Computed values

We ran r²SCAN on an O atom (bonded to 3 In and 1 Zn; 3.07 Å from the defect) at an O vacancy with one H 2.5 Å away (charge -1; as H on metal; the missing O was bonded to 3 In and 1 Ga; the metals nearest to the vacant site are Ga at 1.6 Å, In at 2.1 Å, In at 2.2 Å, In at 2.4 Å and In at 3.6 Å) in In-Ga-Zn oxide (amorphous, 10:1:1 metal atomic ratio) (remark: not checked against measurements; a learned potential made the glass; the structure isn't a minimum in HSE06; metals trap two of the electrons, and in HSE06 such forms are almost never as stable as charge +1; without the cell's charged background, about 0.2 eV higher per unit of positive charge; with the core hole its sign may differ) and found that its initial-state O 1s binding-energy shift (relative to its element's mean in the defect-free film) is 0.18 eV and its initial-state O 1s binding-energy shift (relative to the same atom without the defect) is -0.09 eV. We ran r²SCAN on an O atom (bonded to 3 Ga; 3.80 Å from the defect) at an O vacancy (charge +2; the missing O was bonded to 3 Ga; nearest metals Ga at 2.0 Å, Ga at 2.2 Å, Ga at 2.6 Å, Ga at 3.1 Å and Ga at 3.4 Å) in amorphous Ga2O3 (remark: not checked against measurements; a learned potential made the glass; without the cell's charged background, about 0.2 eV higher per unit of positive charge; with the core hole its sign may differ) and found that its initial-state O 1s binding-energy shift (relative to its element's mean in the defect-free film) is 0.10 eV and its initial-state O 1s binding-energy shift (relative to the same atom without the defect) is -0.04 eV. When an O atom (bonded to 2 Ga and 2 Zn; 2.95 Å from the defect) at an O vacancy (charge 0; the missing O was bonded to 3 Ga; nearest metals Ga at 1.4 Å, Ga at 1.6 Å, Ga at 2.0 Å, Ga at 2.8 Å and Zn at 3.1 Å) in amorphous Ga-Zn oxide (Ga:Zn = 5:1) is calculated with r²SCAN (remark: not checked against measurements; a learned potential made the glass; with the core hole its sign may differ), the initial-state O 1s binding-energy shift (relative to its element's mean in the defect-free film) is -0.12 eV and the initial-state O 1s binding-energy shift (relative to the same atom without the defect) is -0.23 eV. When an O atom (neighbours Zn at 2.05 Å (which has 4 O), Zn at 2.07 Å (4 O), Zn at 2.07 Å (5 O), In at 2.16 Å (5 O)) in amorphous InZnO_x (In/Zn = 1/2) (defect-free, quenched sample 6) is calculated with r²SCAN (remark: not checked against measurements; a learned potential made the glass), the initial-state O 1s binding-energy shift (relative to its element's mean in the defect-free film) is -0.19 eV. We ran r²SCAN on an O atom (bonded to 1 Ga and 3 Zn; 3.74 Å from the defect) at interstitial H (charge -1; as a hydroxyl; nearest metals Zn at 2.4 Å, Ga at 2.6 Å, Zn at 2.6 Å, Ga at 2.6 Å and Zn at 3.0 Å) in amorphous GaZnO_x (Ga/Zn = 1/2) (remark: not checked against measurements; a learned potential made the glass; metals trap two of the electrons, and in HSE06 such forms are almost never as stable as charge +1; without the cell's charged background, about 0.2 eV higher per unit of positive charge; with the core hole its sign may differ) and found that its initial-state O 1s binding-energy shift (relative to its element's mean in the defect-free film) is 0.09 eV and its initial-state O 1s binding-energy shift (relative to the same atom without the defect) is -0.10 eV. When an O atom (bonded to 3 In and 1 Ga; 3.73 Å from the defect) at an O vacancy holding one H (charge +1; as H on metal; the missing O was bonded to 2 In and 1 Ga; nearest metals Ga at 1.9 Å, In at 2.1 Å, In at 2.4 Å, Ga at 3.0 Å and In at 3.1 Å) in amorphous InGaO_x (In/Ga = 2/1) is calculated with r²SCAN (remark: not checked against measurements; a learned potential made the glass; without the cell's charged background, about 0.2 eV higher per unit of positive charge; with the core hole its sign may differ), the initial-state O 1s binding-energy shift (relative to its element's mean in the defect-free film) is 0.05 eV and the initial-state O 1s binding-energy shift (relative to the same atom without the defect) is 0.08 eV. We ran r²SCAN on an O atom (bonded to 2 Ga and 1 Zn; 3.11 Å from the defect) at interstitial H (charge -1; as H on metal; nearest metals Zn at 1.6 Å, Zn at 1.7 Å, Zn at 2.5 Å, Zn at 3.0 Å and Ga at 3.0 Å) in amorphous Ga-Zn oxide (Ga:Zn = 1:5) (remark: not checked against measurements; a learned potential made the glass; usually not the lowest form at this charge; includes a lasting rearrangement of the glass; without the cell's charged background, about 0.2 eV higher per unit of positive charge; with the core hole its sign may differ) and found that its initial-state O 1s binding-energy shift (relative to its element's mean in the defect-free film) is -0.22 eV and its initial-state O 1s binding-energy shift (relative to the same atom without the defect) is -0.04 eV. We ran r²SCAN on an O atom (bonded to 3 In; 2.82 Å from the defect) at an O vacancy holding one H (charge -1; as H on metal; the missing O was bonded to 4 In; nearest metals In at 1.9 Å, In at 2.1 Å, In at 2.4 Å, In at 2.9 Å and Ga at 3.5 Å) in In-Ga-Zn oxide (amorphous, 3:2:1 metal atomic ratio) (remark: not checked against measurements; a learned potential made the glass; it may ionize in a larger cell; metals trap two of the electrons, and in HSE06 such forms are almost never as stable as charge +1; without the cell's charged background, about 0.2 eV higher per unit of positive charge; with the core hole its sign may differ) and found that its initial-state O 1s binding-energy shift (relative to its element's mean in the defect-free film) is -0.32 eV and its initial-state O 1s binding-energy shift (relative to the same atom without the defect) is 0.09 eV.